1. AuMg3 (No. 194), substitutional Cd impurity at the Mg site (11-fold site), doped at 1 in 24, biaxially strained by -0.8% in the (0001) plane: DFT-r2SCAN density of states N(E) averaged over approximately E_F ± 0.4 eV 0.280 states/eV per atom
2. Ru3Nb (No. 123), substitutional Cu impurity at the Ru site (site 2 of 2), doped at 1 in 24, biaxially strained by -1.6% in the (001) plane: DFT-r2SCAN density of states N(E) averaged over approximately E_F ± 0.4 eV 0.979 states/eV per atom
3. Al8Co3 (No. 12), neutral missing Al atom (site 4 of 4), 33-atom supercell: DFT (LDA) density of states N(E) averaged over approximately E_F ± 0.4 eV 0.391 states/eV per atom
4. Zr2CN (No. 123): WC density of states N(E) averaged over approximately E_F ± 0.4 eV 0.254 states/eV per atom
5. ZrTiSe4 (P2/m), Bi substituting for Zr, under +2.4% of biaxial strain in the (100) plane, 1 in 4: DFT-r2SCAN density of states N(E) averaged over approximately E_F ± 0.4 eV 0.183 states/eV per atom
6. FeB-type titanium monosilicide, neutral interstitial Si, 32-atom supercell: DFT-r2SCAN density of states N(E) averaged over approximately E_F ± 0.4 eV 0.428 states/eV per atom
7. Li9Si4 (No. 194): PW91 density of states N(E) averaged over approximately E_F ± 0.4 eV 0.202 states/eV per atom
8. CrGe2Se2S (No. 71): DFT-PBEsol density of states N(E) averaged over approximately E_F ± 0.4 eV 0.286 states/eV per atom, near-E_F spin polarization 93.79 %, largest single-site spin moment (m_max) 3.559 Bohr magnetons
9. TaVC2 (No. 174): DFT-PBEsol density of states N(E) averaged over approximately E_F ± 0.4 eV 0.489 states/eV per atom
10. RuBiO3 (No. 161), substitutional Sn impurity at the Bi site, sublattice concentration 1/6: AM05 (remark: doubtful) density of states N(E) averaged over approximately E_F ± 0.4 eV 0.578 states/eV per atom
11. NbSi3C4 (No. 156), neutral missing C atom (site 2 of 4), 32-atom supercell: DFT-PBEsol density of states N(E) averaged over approximately E_F ± 0.4 eV 0.320 states/eV per atom
12. VWS3Se (No. 156), substitutional Te impurity at the Se site, sublattice concentration 1/4: PBE+D3(BJ) density of states N(E) averaged over approximately E_F ± 0.4 eV 0.303 states/eV per atom, near-E_F spin polarization -18.97 %, total spin magnetic moment of the cell 3.21 Bohr magnetons, largest single-site spin moment (m_max) 0.629 Bohr magnetons